Calculated properties

Within HSE06, Ge_Hf near the a-HfO2/a-SiO2 interface (a-HfO2 side, 0.1 Å from interface 2, site with 7 O nearest neighbors) (remark: one site in one model; includes a wider rearrangement of the stack; involves a charge at which the stack's own anions bond to each other; not converged with the cell's size; this method missed its lab check) is found to have an effective correlation energy U (charge +1) of -1.83 eV.

Os migration by the vacancy mechanism in TiAl3 (space group I4/mmm) (starting from Os on Al's site and a vacancy of Al, whose lowest pair has Os moved to Ti's site, rich limits set by the pure elements or spontaneous vacancies, ignoring other compounds) was studied in RPBE on r²SCAN geometries (remark: the same calculation in r2SCAN missed its lab check; diffusion in real samples may be far faster), where its activation energy of diffusion with equilibrium vacancies (Ti-rich) equals 2.73 eV and its activation energy of diffusion with equilibrium vacancies (Al-rich) equals 3.25 eV.

An O atom (bonded to 1 Ga and 2 Zn; to 1 In, 1 Ga and 2 Zn without the defect; 3.56 Å from the defect) at an O vacancy holding one H (charge -1; as H on metal; the missing O was bonded to 2 In and 1 Zn; nearest metals In at 1.8 Å, In at 1.9 Å, Zn at 2.2 Å, Ga at 2.8 Å and Ga at 3.0 Å) in a-InGaZnO4 was studied in LAK on r²SCAN geometries (remark: such values missed their lab check; a learned potential made the glass; the structure isn't a minimum in HSE06; it may ionize in a larger cell; metals trap two of the electrons, and in HSE06 such forms are almost never as stable as charge +1; the sign means little, as η is near 1), where its quadrupole coupling C_Q of ¹⁷O equals 3.16 MHz.

H loss from adsorbed AlH(CH3)2 to give Al(CH3)2* and H* on the Al/Ni termination of NiAl(110) after preadsorption of 3.2 CH2CHCH2/nm² (0.94 nm² surface supercell) was studied in harmonic transition-state theory on optB88-vdW//rev-vdW-DF2 (remark: the same calculation in rev-vdW-DF2 missed its lab check on clean surfaces' barriers), where its log10 of the forward rate constant in s⁻¹ (200 °C) equals 10.1, its log10 of the forward rate constant in s⁻¹ (300 °C) equals 10.7, its log10 of the forward rate constant in s⁻¹ (400 °C) equals 11.1 and its log10 of the reaction probability per collision from the gas (300 °C, if the layer doesn't block it) equals 0.0.